Simulation summary

NiHfGeSi (space group Pmn21) by DFT-PBEsol => volume per atom 14.7 Å^3/atom
Nb2TaP3 (space group Amm2) by DFT-PBE => volume per atom 16.0 Å^3/atom